Computed values

the reaction CuCl* → Cu* + Cl* on Al/Cu-terminated θ-CuAl2(101) by rev-vdW-DF2 (remark: it probably has a faster way to split) -> d<sub>TS</sub>(Cu-Cl), breaking bond 2.84 angstrom, magnitude of the TS imaginary frequency with the slab atoms held fixed 53 1/cm, net adsorbate charge at the transition state from Bader analysis -1.63 e, ZPE correction to the forward barrier -0.01 eV